Computed values

Br/Si(100)-(2×1) (two Br per dimer, one on each atom), one impact of a neutral 50 eV Ar atom, incident at 75° from the normal, on a line that passes 1.68 Å from Br 2.1 Å above the top and 0.29 Å from Br 2.1 Å above the top, slab at 0 K, at the moment of the greatest force on the projectile by r²SCAN (remark: not checked against measurements; one trajectory, not a mean) => E_pot − E_pot(slab at rest, projectile at ∞) 4.67 eV
bare W(100), one impact of a neutral 25 eV He atom, incident along the normal, on a line that passes 0.42 Å from W at the top and 1.76 Å from W 1.5 Å below the top, slab at 0 K, at the moment of the greatest force on the projectile by RPBE on r²SCAN geometries (remark: not checked against measurements; one trajectory, not a mean) => E_pot − E_pot(slab at rest, projectile at ∞) 21.59 eV